First-principles data

Formula  Symmetry  Theory  Result
CsCuHfS3  Cmcm  r²SCAN  electronic permittivity 6.36; lowest optical vibration at Γ 46 cm⁻¹; highest vibration at Γ, with the longitudinal shift 346 cm⁻¹
SrCa2(O2)3  C2  r²SCAN  electronic permittivity 3.11; lowest optical vibration 89 cm⁻¹; highest vibration at Γ, with the longitudinal shift 897 cm⁻¹; polar coupling factor 1/ε∞ − 1/ε0 0.201